PBEsol run on ScTaO4 (space group P21/c) finished: computed VBM–CBM gap = 2.67 eV
r²SCAN+D3(BJ)-ATM run on Nb2 O8 Sc1 Y1 (space group I-4, No. 82) (remark: doubtful: it includes the strain energy of another functional's geometry) finished: ΔHf = -3.41 eV atom⁻¹